Simulation summary

Mn2ZnC (space group R-3m) by PET-OMat-S (machine-learned potential) -> c44 60.77 GPa, Poisson's ratio (Hill) 0.300, v_L (polycrystal) 5.938 km/s, transverse acoustic velocity v_T in polycrystalline form 3.176 km/s, θ_D^el 471.9 K
La4Os4AlGa (space group C2) by PET-OMat-S (machine-learned potential) -> Voigt–Reuss–Hill shear modulus 26.62 GPa, polycrystalline Young's modulus (Hill) 72.74 GPa, Poisson's ratio (Hill) 0.366, v_L (polycrystal) 3.507 km/s, transverse acoustic velocity v_T in polycrystalline form 1.611 km/s, θ_D^el 190.3 K